Hf₃Zr₃GaSb₂ (#189) was studied in DFT-r2SCAN, where its bulk modulus K equals 123 GPa.

Pb3PoO4Br2 (Amm2) was studied in r2SCAN shifted to the HSE06 gap, where its refractive index at 589 nm for light polarized along a equals 2.49, its n (E ∥ b, λ = 589 nm) equals 2.49 and its refractive index nc at 589 nm equals 2.35.

Within DFT-r2SCAN, Hf2ZrNbO (P4/mmm) is found to have a number of electrons in occupied 2p states per O atom of 4.8 and an occupied O 2p band center relative to the Fermi level of -7.75 eV.

Within DFT-r2SCAN, Sr₃Ga₃Al₈ (#71) is found to have a position of the reflectivity dip of 660 nm and a reflectance at the local minimum of the reflection spectrum of 60 %.

Fr₂NaAs (#194) was studied in r2SCAN+rVV10, where its E above hull equals 3 meV atom⁻¹, its crystal density equals 5.21 g/cm3 and its formation energy E_f calculated with spin–orbit coupling (SOC) equals -0.448 eV atom⁻¹.

Sc2Ir3Al (P63/mmc) was studied in DFT-r2SCAN, where its L* equals 76, its redness (a*) equals 3, its b* coordinate in CIELAB colour space equals -5 and its chroma in the CIE L*a*b* colour space equals 6.

Within r2SCAN+rVV10, LuHCl (#166) is found to have a ⟨V_Bader⟩(Lu) of 14.7 Å3, a ⟨V_Bader⟩(H) of 8.2 Å3 and a ⟨V_Bader⟩(Cl) of 27.5 Å3.

Ba2NbWO6 (Fm-3m) was studied in r2SCAN+U, where its E_form equals -2.96 eV atom⁻¹.

Within DFT-r2SCAN, Zr3Pd4As4 (Pm) is found to have an elastic stiffness C46 of -0.1 GPa.

Within DFT-r2SCAN, GdPd2In (Fm-3m) is found to have an interband contribution to ε2 at 3 eV of 7.9 and an interband contribution to ε2 at 5 eV of 7.6.

Within DFT-r2SCAN, Zr2MoGa (P4/mmm) (remark: metallic, and in good metals electrons carry most of the heat) is found to have a bulk modulus divided by modulus of rigidity of 2.75, a compressional wave velocity of 5.06 km/s, a vt of 2.51 km/s, a mean acoustic wave velocity of 2.81 km/s, a ΘD of 315 K and a minimal lattice thermal conductivity (k_min) of 0.79 W/(m·K).

V₅MoRu₂ (#139) was studied in DFT-r2SCAN, where its unscreened intraband plasma energy equals 5.33 eV, its lowest of the three principal unscreened plasma energies equals 5.27 eV, its energy of the lowest plasmon mode equals 10.89 eV, its localised surface plasmon Q factor (−ε1/ε2) for 633 nm light equals 0.05, its opaque-surface solar absorptance α_sol equals 35 % and its T_lum (film thickness 10 nm) equals 13 %.

Cs3UBr2Cl6 (C2/m) was studied in DFT-HSE06, where its calculated smallest direct gap equals 2.04 eV.

Within r2SCAN+rVV10, MnGe₆Se₈ (#148) is found to have an elastic stiffness C11 of 86.9 GPa, an elastic stiffness C12 of 17.8 GPa, an elastic stiffness C13 of 12.4 GPa, an elastic stiffness C33 of 26.5 GPa, an elastic stiffness C44 of 6.0 GPa and an elastic stiffness C14 of -1.2 GPa.

C₈H₁₂N₂O₂ (#14) was studied in r2SCAN+rVV10, where its elastic stiffness C44 equals 19.0 GPa, its elastic stiffness C55 equals 5.2 GPa, its elastic stiffness C66 equals 5.9 GPa, its elastic stiffness C15 equals 1.0 GPa, its elastic stiffness C25 equals 2.3 GPa and its elastic stiffness C35 equals 3.6 GPa.

Sc₄SnAsSe₂ (#10) was studied in DFT-r2SCAN, where its bulk modulus K equals 78 GPa.